First-principles data

crystal  symmetry  functional  result
Zr2Cr3Ir  R-3m, #166  SevenNet-l3i5 (machine-learned potential)  shear modulus (Hill average) 45.19 GPa; Young's modulus (Hill average) 125.2 GPa; elastic constant C11 244.3 GPa; elastic constant C12 162.7 GPa; elastic constant C13 137.3 GPa; elastic constant C33 281.3 GPa
Co3Ag2Cu  C2/m, #12  EAM (force field)  shear modulus (Hill average) 41.23 GPa; Young's modulus (Hill average) 112.9 GPa; Poisson's ratio (Hill average) 0.369; longitudinal speed of sound in a polycrystal 4.615 km/s; transverse speed of sound in a polycrystal 2.101 km/s; elastic Debye temperature 296.0 K
VMoN2  P312, #149  PET-OMat-S (machine-learned potential)  shear modulus (Hill average) 224.6 GPa; Young's modulus (Hill average) 550.1 GPa; elastic constant C11 548.3 GPa; elastic constant C12 186.5 GPa; elastic constant C13 197.1 GPa; elastic constant C33 777.9 GPa
Ga3AlSbAs3  P3m1  SevenNet-l3i5 (machine-learned potential)  shear modulus (Hill average) 25.83 GPa; Young's modulus (Hill average) 66.83 GPa; elastic constant C11 90.86 GPa; elastic constant C12 38.54 GPa; elastic constant C13 32.46 GPa; elastic constant C33 96.85 GPa
InGaBP3  Imm2, #44  DFT-PBEsol  shear modulus (Hill average) 52.33 GPa; Young's modulus (Hill average) 132.6 GPa; Poisson's ratio (Hill average) 0.267; Vickers hardness (empirical estimate) 7.902 GPa; longitudinal speed of sound in a polycrystal 6.168 km/s
Ga3NP2  Imm2, #44  PET-OMAD-S (machine-learned potential)  shear modulus (Hill average) 57.64 GPa; Young's modulus (Hill average) 145.3 GPa; Poisson's ratio (Hill average) 0.260; Vickers hardness (empirical estimate) 8.704 GPa; longitudinal speed of sound in a polycrystal 6.143 km/s; transverse speed of sound in a polycrystal 3.496 km/s
ordered Sn0.875Ge0.125AsSe  P2, #3  PET-OMat-S+D3(BJ) (machine-learned potential)  shear modulus (Hill average) 13.94 GPa; Young's modulus (Hill average) 35.30 GPa; highest zone-centre vibration of the computed cell 275.6 cm⁻¹; energy of mixing from GeAsSe and SnAsSe in the Pnna structure 3.511 meV/atom; Poisson's ratio (Hill average) 0.266
BaPt3P  P4mm, #99  PET-MAD-S 1.6 (machine-learned potential)  shear modulus (Hill average) 36.32 GPa; Young's modulus (Hill average) 99.01 GPa; elastic constant C11 160.6 GPa; elastic constant C12 74.38 GPa; elastic constant C13 113.5 GPa; elastic constant C33 190.9 GPa
BaSrMgMoO6  F-43m, #216  MACE-MPA-0 (machine-learned potential)  shear modulus (Hill average) 71.39 GPa; Young's modulus (Hill average) 179.5 GPa; highest zone-centre vibration of the computed cell 764.7 cm⁻¹; Poisson's ratio (Hill average) 0.257; longitudinal speed of sound in a polycrystal 6.300 km/s; transverse speed of sound in a polycrystal 3.601 km/s
MoN2F4  P-1, #2  rVV10  shear modulus (Hill average) 7.65 GPa; Young's modulus (Hill average) 20.02 GPa; largest spin moment on one atom 1.197 μB; Poisson's ratio (Hill average) 0.308
YW2B6  P6/mmm, #191  MACE-MPA-0 (machine-learned potential)  shear modulus (Hill average) 165.1 GPa; Young's modulus (Hill average) 401.3 GPa; elastic constant C11 502.5 GPa; elastic constant C12 93.53 GPa; elastic constant C13 141.0 GPa; elastic constant C33 367.1 GPa
CdIn4Sb4Se  R3m  SevenNet-l3i5 (machine-learned potential)  shear modulus (Hill average) 12.30 GPa; Young's modulus (Hill average) 33.36 GPa; elastic constant C11 56.52 GPa; elastic constant C12 30.66 GPa; elastic constant C13 28.35 GPa; elastic constant C33 60.05 GPa